When an O atom (bonded to 1 In, 2 Ga and 1 Zn; 2.67 Å from the defect) at an O vacancy (charge +2; the missing O was bonded to 2 In and 2 Ga; nearest metals In at 2.3 Å, Ga at 2.5 Å, In at 2.6 Å, Ga at 3.0 Å and Ga at 3.3 Å) in amorphous InGaZnO4 of low density (5.53 g/cm³) is calculated with LAK on r2SCAN geometries (remark: such values missed their lab check; a learned potential made the glass), the ¹⁷O C_Q is 2.31 MHz.